Q: What does B2GP-PLYP-D3(BJ)//ωB97X-D3(BJ) give for the gas-phase dissociative electron attachment e⁻ + V(NEtMe)4 → V(NEtMe)3⁻ + NEtMe (remark: not checked against measurements)?
A: The thermodynamic energy threshold E_thr at 0 K is 2.72 eV.

Q: What does HSE06 on r²SCAN geometries give for a Ga atom (neighbours O at 1.83, 1.86, 1.86 and 1.87 Å; nearest metal Zn at 2.81 Å; 2.53 Å from the defect) at interstitial H (charge 0; as H on metal; nearest metals Zn at 2.0 Å, Ga at 2.3 Å, Ga at 2.5 Å, Zn at 2.6 Å and Zn at 2.7 Å) in non-crystalline InGaZnO4 (remark: a learned potential made the glass; the structure isn't a minimum in HSE06; this method's Ga and In couplings were 30 to 70% too small in two measured radicals; the isotropic part lacks core polarization; this form is never the stable one in HSE06)?
A: The Ga-69 isotropic HFCC is -30.1 MHz, the smallest-magnitude principal value of the ⁶⁹Ga hyperfine tensor is -28.7 MHz, the intermediate-magnitude principal value of the ⁶⁹Ga hyperfine tensor is -30.5 MHz and the principal value of A(⁶⁹Ga) with the largest magnitude is -31.1 MHz.

Task: estimate the scalar-relativistic MP2 result for a neutral B atom interacting with a neutral Pd atom in vacuum (collision: head-on, energy: CM frame, electronic state: lowest found) (remark: not checked against measurements; less sure, as one determinant describes the pair poorly).
Answer: r_min at 100 eV 0.786 Å

Task: estimate the HSE06 result for an interstitially incorporated O2 molecule in amorphous gallium-zinc oxide (Ga:Zn molar ratio of 5:1) (at a site next to a void, relaxing in charge state 0 to triplet O2 with one O–Zn bond of 2.46 Å and the other O not bonded to any metal, Fermi level at the CBM, relative to O2 gas) (remark: a learned potential made the glass; not checked against measurements, and a related check on crystals missed; without dispersion; one site in one model).
Answer: formation energy in charge state 0 1.72 eV, formation energy in charge state -1 0.58 eV and formation energy in charge state -2 -0.44 eV

Task: estimate the ωB97M-V/SMD//B3LYP-D4 result for the third transition state in the aqueous cleavage of the Si-Si bond of SiH2(OH)-SiH(SiH3)2 (a cluster model of silicon) by F⁻ (3 further explicit waters, etchant at 1 mol/L, associative path; at this point: H transfer).
Answer: IAO-derived charge of the silicon center 1.43 e and IAO atomic charge on the departing Si atom -0.24 e

Q: What does r2SCAN give for an O atom (bonded to 2 In, 1 Ga and 1 Zn; 3.89 Å from the defect) at interstitial H (charge -1; as H on metal; nearest metals In at 1.8 Å, Zn at 2.0 Å, In at 2.8 Å, In at 2.9 Å and Ga at 2.9 Å) in amorphous InGaZnO_x (In/Ga/Zn molar ratio 2/1/1) (remark: not checked against measurements; a learned potential made the glass; usually not the lowest form at this charge; without the cell's charged background, about 0.2 eV higher per unit of positive charge; with the core hole its sign may differ)?
A: The O 1s binding energy shift without final-state effects, relative to the O average in the defect-free film is 0.66 eV and the initial-state chemical shift of the O 1s XPS binding energy from the same atom's defect-free value is 0.12 eV.

Q: What does r²SCAN+rVV10//rev-vdW-DF2 give for the reaction W(CH)* → W* + CH* on W(110) (remark: the same calculation in rev-vdW-DF2 missed its lab check)?
A: The activation energy (Ea) relative to the adsorbed reactant state is 0.08 eV.

Task: estimate the r²SCAN on HSE06 geometries result for a substitutional C dopant complexed with a C interstitial (C_Si–C_i) in diamond cubic Si (charge 0, spin 1, about D2d symmetry, nucleus: Si with 1 C at 1.90 Å and 3 Si at 2.35 to 2.43 Å, 1.9 Å from the atom with the most spin, mean of 4 alike).
Answer: spin density integrated over the atom's Voronoi cell 0.047 electrons

Q: What does LC-ωPBE-D3(BJ)/SMD//B3LYP-D4 give for the solution reaction HF + Zr(OH)3(OZrF(OH)2) → ZrF2(OH)2 + Zr(OH)4 (solvent: water) (1 mol dm⁻³ in pure water, undissociated forms, no explicit solvent) (remark: checked against only a few measurements; the continuum hydrates HF too weakly)?
A: The free energy of reaction ΔGr (T = 25 °C) is -50.5 kJ mol⁻¹.

Q: What does r2SCAN give for a Si dangling bond backed by three C near the nitrided SiO2/4H-SiC interface on the polar faces (0.7 Å into the 4H-SiC from interface 1, the Si face, (0001), of 4H-SiC against nitrided SiO2, total charge 0, reaction: Si• + H2 → Si-H + H) (remark: one path at one site in one model; the end was held apart, and is no minimum; the same calculation in HSE06 missed its lab check)?
A: The reaction energy (negative = exothermic) is 0.60 eV.

Q: What does harmonic transition-state theory on rev-vdW-DF2 give for the dissociation of adsorbed SiHF2 into adsorbed SiHF and F on Ir(111) (remark: this method missed its lab check on barriers)?
A: The log10 kf(200 °C) in s⁻¹ is -1.0, the log10 kf(300 °C) in s⁻¹ is 1.3, the log10 kf(400 °C) in s⁻¹ is 2.9 and the log10(k_rev/s⁻¹) at 300 °C, per site at unit coverages is 10.2.

Q: What does transition-state theory on optB88-vdW//r²SCAN+rVV10 (no better than guessing on published processes) give for the initial uptake of tetrakis(ethylmethylamido)hafnium after the inhibitor bis(dimethylamino)dimethylsilane (100 Pa; a layer with a one-molecule gap in each cell wherever it stays) on clean (111) surface of copper in comparison with amorphous SiO2 bearing 4.1 OH per square nanometer (precursor pressure of 10 Pa) (remark: r2SCAN+rVV10 missed its lab check on sticking probabilities; first steps on ideal surfaces, not a film's selectivity; one patch of a glass that a learned potential made; the slab has a lower form; this approach missed its lab check on selectivity; uptake on Cu(111) may be too high; uptake on SiO2 may be too high)?
A: The log10[uptake rate on Cu(111) / uptake rate on SiO2] at 150 °C is 0.0, the log10[uptake rate on Cu(111) / uptake rate on SiO2] at 250 °C is 0.0 and the log10[uptake rate on Cu(111) / uptake rate on SiO2] at 350 °C is -0.2.

Q: What does transition-state theory on optB88-vdW//r²SCAN+rVV10 give for the reaction O-H* + Hf(NMe2)4 → O-Hf(NMe2)3* + HNMe2 (Hf(NMe2)4 = tetrakis(dimethylamido)hafnium) at a full inhibitor layer of butanethiol (bound by BuSH + OH* → C4H9S* + H2O; 3.0 per nm²), less one molecule per cell, on hydroxylated monoclinic ZrO2(-111) facet bearing 4.5 bridging OH groups per square nanometer (1.33 nm² periodic slab, gas held at 10 Pa) (remark: not checked against measurements; an unconfirmed saddle; with estimated vibrations)?
A: The Arrhenius activation energy Ea with the adsorbed state as initial state, T = 250 °C is 0.74 eV, the base-10 logarithm of the unimolecular rate constant from the adsorbed state in s⁻¹ at 250 °C is 5.9, the lg(k_rev/s⁻¹), T = 250 °C is 9.2 and the base-10 logarithm of the reactive sticking coefficient, 250 °C is -5.3.

Task: estimate the ωB97X-D3(BJ) result for the gas-phase ligand exchange SiH3N(CH3)2 + Al(N(CH3)2)3 → SiH2(N(CH3)2)2 + AlH(N(CH3)2)2.
Answer: entropy of reaction at 298 K and 1 bar 11.1 J/(mol K) and reaction zero-point energy change ΔE_ZPE -0.5 kJ mol⁻¹

Task: estimate the LDA result for Hf0.5Zr0.5O2:Sc (6.25 cat%) in the monoclinic P21/c phase with compensating V_O on 1.56% of sites (coherent with the (111) plane of the polar phase at +1% biaxial strain, in its own most stable orientation, one SQS supercell (Hf15Zr15Sc2O63)) (remark: not checked against measurements).
Answer: shortest pseudocubic lattice parameter 4.886 Å, intermediate edge length of the pseudocubic cell 5.032 Å and longest pseudocubic lattice parameter 5.248 Å

Q: What does PBEsol give for an adsorbed tungsten cluster of 3 atoms on single-layer MoSe2 (unreacted on the surface) (remark: the same calculation in r2SCAN+rVV10 missed its lab check; rests on an intact structure that is metastable against reacting with the surface; the flat form isn't level)?
A: The energy of the heaped or upright form less the flat-lying form is 0.14 eV.

Task: estimate the optB88-vdW//rev-vdW-DF2 result for loss of one H atom from adsorbed CH3CCH to the surface, forming CH2CCH* and H*, on Si-terminated NiSi2(111) (remark: the same calculation in rev-vdW-DF2 missed its lab check).
Answer: activation energy (Ea) relative to the adsorbed reactant state 1.04 eV and apparent activation energy relative to the gas-phase reactant -0.72 eV

Task: estimate the DD-RSH-CAM result for C on Si's site in beta-Si3N4 (space group P63/m).
Answer: lowest stable net charge -2 e

Task: estimate the TASK on r²SCAN geometries result for ZnO (P63mc) with Ge on 1.39% of the Zn sites (5.9×10²⁰ cm⁻³) (periodic array of neutral dopants, at the undoped r2SCAN lattice, no spin-orbit coupling) (remark: not checked against measurements).
Answer: rigid-band EF − E_CBM of the pure host at equal electron concentration 1.139 eV and electronic density of states at EF from the undoped band structure, rigidly filled with the same number of conduction electrons 2e+21 per eV per cm³

Q: What does transition-state theory with Eckart tunneling on r²SCAN-D4//ωB97X-D3(BJ) give for the gas-phase silylation reaction Rh(CH2CHCH2)3 + SiH2Cl2 → Rh(CH2CHCH2)2(SiHCl2) + CH3CHCH2 (remark: not checked against measurements)?
A: The log₁₀ of the rate coefficient in cm³ molecule⁻¹ s⁻¹ at 100 °C in the high-pressure limit is -19.1, the log₁₀ of the rate coefficient in cm³ molecule⁻¹ s⁻¹ at 200 °C in the high-pressure limit is -18.3, the log₁₀ of the rate coefficient in cm³ molecule⁻¹ s⁻¹ at 300 °C in the high-pressure limit is -17.8 and the log₁₀ of the rate coefficient in cm³ molecule⁻¹ s⁻¹ at 400 °C in the high-pressure limit is -17.3.

Q: What does HSE06 + Boltzmann transport with a constant relaxation time give for rock-salt TiN (space group Fm-3m) (r2SCAN structure) (remark: the same calculation in r2SCAN missed its lab check on Hall coefficients for a constant mean free path)?
A: The normal Hall coefficient at 295 K (low field, negative for n-type conduction) is -0.940 ×10⁻¹⁰ m³/C.

Task: estimate the LAK on r²SCAN geometries result for F-43m SiGe containing 2.2×10²⁰ cm⁻³ of B_Ge defects (0.926% of Ge sites) (periodically doped ordered alloy, neutral impurities, r2SCAN cell parameters from before doping, excluding SOC) (remark: not checked against measurements).
Answer: VBM position above EF in the charged, jellium-compensated undoped cell with the same hole count 0.134 eV

Task: estimate the PBE0-D3(BJ)//ωB97X-D3(BJ) result for the gas-phase dissociative ionization e⁻ + InCl3 → InCl2⁺ + Cl + 2 e⁻ (remark: not checked against measurements).
Answer: thermodynamic energy threshold E_thr at 0 K 11.73 eV

Task: estimate the HSE06+rVV10 on r²SCAN+rVV10 geometries result for one silver atom on a free-standing graphene sheet with a four-atom vacancy (a carbon atom and its three bonded neighbours removed) (remark: not checked against measurements; leaving the opening costs more).
Answer: trans-sheet penetration energy barrier measured from the as-landed position 0.14 eV